Simulation summary

YPd14In (space group P4/mmm) by r²SCAN -> heat of formation -0.33 eV per atom
Ag15InSn4 (space group P4/mmm) by r²SCAN -> heat of formation 0.03 eV per atom
Fe3Pd12Pt (space group P4/mmm) by r²SCAN -> heat of formation -0.13 eV per atom
K2NaCrO4 (space group I-4) by r²SCAN+U -> heat of formation -1.97 eV per atom